Computed values

Q: What does r2SCAN give for nitrogen substituting for oxygen in amorphous indium gallium zinc oxide (In:Ga:Zn = 2:1:1) (at an O site with original bond lengths of 1.86 and 1.90 Å (Ga–O) and 2.05 Å (In–O)) (remark: a learned potential made the glass; not checked against measurements, and a related check on crystals missed; one site in one model)?
A: The O-vacancy filling reaction energy vs. ½N2 (q_empty = 0, q_filled = -1, EF at CBM, favorable below zero) is 0.81 eV and the O-vacancy filling reaction energy vs. ½N2 (q_empty = +2, q_filled = -1, EF at CBM, favorable below zero) is 1.35 eV.

Task: estimate the scalar-relativistic r2SCAN result for an isolated system of one neutral neon atom and one neutral tantalum atom (lowest-energy electronic solution found).
Answer: energy difference ΔE between the second-lowest and lowest electronic configurations found at a separation of 1.6 Å 0.08 eV, energy difference ΔE between the second-lowest and lowest electronic configurations found at a separation of 1.8 Å 0.15 eV, energy difference ΔE between the second-lowest and lowest electronic configurations found at a separation of 2 Å 0.12 eV, energy difference ΔE between the second-lowest and lowest electronic configurations found at a separation of 2.2 Å 0.13 eV, energy difference ΔE between the second-lowest and lowest electronic configurations found at a separation of 2.4 Å 0.16 eV and energy difference ΔE between the second-lowest and lowest electronic configurations found at a separation of 2.6 Å 0.17 eV